DFT results

gallium dangling bond back-bonded to three N atoms with an F atom added, near the interface of Si3N4 on the polar faces of GaN, at a depth of 0.6 Å in GaN, measured from interface 1 between its Ga face (0001) and Si3N4 by HISS (remark: one site in one model; the site was built around H, so may be tight; a lower structure may be missing; not checked against measurements) => passivation reaction energy relative to F2 molecules, with the Fermi level at GaN midgap (negative if exothermic) -4.20 eV, passivation energy E_pass (HF in, 1/2 H2 out, negative = exothermic) at midgap Fermi level of GaN -1.16 eV
O vacancy with added F near the interface of amorphous SiO2 on monolayer MoS2, 1.8 Å deep in a-SiO2, measured from interface 1 by HSE06+D3(BJ) (remark: one site in one model; includes a wider rearrangement of the stack; not checked against measurements) => passivation ΔE referenced to molecular F2, midgap Fermi level of single-layer MoS2, negative if exothermic -4.66 eV, passivation reaction energy (negative if exothermic) from HF, releasing 1/2 H2 (Fermi level at mid-gap of monolayer MoS2) -1.76 eV
SiO2 on Si0.75Ge0.25(001) strained to Si, Si dangling bond (backed by two Si and one Ge, a model of the Pb1 centre) with added F near the interface, 1.0 Å into the Si0.75Ge0.25 from interface 1 by r2SCAN meta-GGA (remark: one site in one model; the site was built around H, so may be tight; a lower structure may be missing; not checked against measurements) => passivation reaction energy relative to F2 molecules, with the Fermi level at Si0.75Ge0.25 midgap (negative if exothermic) -4.66 eV, passivation energy E_pass (HF in, 1/2 H2 out, negative = exothermic) at midgap Fermi level of Si0.75Ge0.25 -1.84 eV
V_As+2F defect near the interface of Al2O3 on In0.5Ga0.5As(001) with an As-terminated surface, top interface Al2O3/In0.5Ga0.5As(001) with As termination, no. 1, 1.1 Å on the In0.5Ga0.5As side by HISS (remark: one site in one model; not checked against measurements) => passivation reaction energy relative to F2 molecules, with the Fermi level at In0.5Ga0.5As midgap (negative if exothermic) -9.96 eV, passivation reaction energy (negative if exothermic) from 2 HF, releasing H2 (Fermi level at mid-gap of In0.5Ga0.5As) -3.88 eV
Si dangling bond with two Si back bonds and one O back bond near the Si(001)/HfSiO4 interface after F addition, in the silicon layer, 0.6 Å away from interface 2 with HfSiO4, bottom (001) face by r2SCAN meta-GGA (remark: one site in one model; the site was built around H, so may be tight; a lower structure may be missing; not checked against measurements) => passivation energy E_pass vs. molecular F2 (E_F = E_v + E_g/2 of Si, exothermic if negative) -5.24 eV, HF passivation energy E_pass with 1/2 H2 evolved (E_F = E_v + E_g/2 of Si, exothermic if negative) -2.43 eV
tin on the gallium site with added fluorine near the interface of a-HfO2 on a-InGaZnO4, 6.2 Å deep in a-InGaZnO4, measured from interface 1 by HSE06 hybrid DFT (remark: one site in one model; not checked against measurements) => passivation reaction energy referenced to F2 molecules, with the Fermi level at mid-gap of amorphous InGaZnO4 (negative = exothermic) -1.36 eV, energy of reaction for passivation from HF with 1/2 H2 given off, Fermi energy at midgap of amorphous InGaZnO4 (negative = exothermic) 1.54 eV
F-decorated V_O near the interface of SiO2 on Si0.5Ge0.5(001) strained to match Si, 0.3 Å deep in Si0.5Ge0.5, measured from interface 1 by r2SCAN meta-GGA (remark: one site in one model; not checked against measurements) => passivation reaction energy relative to F2 molecules, with the Fermi level at Si0.5Ge0.5 midgap (negative if exothermic) -3.67 eV, passivation energy E_pass (HF in, 1/2 H2 out, negative = exothermic) at midgap Fermi level of Si0.5Ge0.5 -0.85 eV
arsenic dangling bond with two Ga neighbours and one Al neighbour plus an added F atom, near an Al2O3/GaAs(001) (As-terminated) interface, in the GaAs layer, 1.0 Å from its lower arsenic-terminated (001) boundary with Al2O3 (interface 2) by r2SCAN meta-GGA (remark: one site in one model; the site was built around H, so may be tight; a lower structure may be missing; the passivant doesn't stay bonded at the defect; includes a wider rearrangement of the stack; the defect moves or rebonds away from this site; not checked against measurements) => passivation reaction energy relative to F2 molecules, with the Fermi level at GaAs midgap (negative if exothermic) -3.66 eV, passivation energy E_pass (HF in, 1/2 H2 out, negative = exothermic) at midgap Fermi level of GaAs -0.84 eV
oxygen-vacancy–fluorine complex near the interface of Al2SiO5-capped GaN(0001), 1.1 Å into amorphous Al2SiO5 from interface 2 (N face, (000-1), of GaN) by HISS (remark: one site in one model; a lower structure may be missing; not checked against measurements) => passivation reaction energy relative to F2 molecules, with the Fermi level at GaN midgap (negative if exothermic) -4.81 eV, passivation energy E_pass (HF in, 1/2 H2 out, negative = exothermic) at midgap Fermi level of GaN -1.77 eV
near-interface V_O plus F for SiO2 on Si(001) (interface model 3), 0.4 Å deep in a-SiO2, measured from interface 1 by r2SCAN meta-GGA (remark: one site in one model; the passivant doesn't stay bonded at the defect; its rebonding leaves an atom further out short of a bond; its depth differs with its charge; not checked against measurements) => passivation energy E_pass vs. molecular F2 (E_F = E_v + E_g/2 of Si, exothermic if negative) -3.90 eV, HF passivation energy E_pass with 1/2 H2 evolved (E_F = E_v + E_g/2 of Si, exothermic if negative) -1.08 eV